crystal & symmetry & system & functional & density of states within about 0.4 eV of the Fermi energy [states/eV per atom] \\
\hline
V3AlC2 & P63/mmc & neutral H interstitial, 48-atom cell & hybrid DFT (HSE06) & 0.353 \\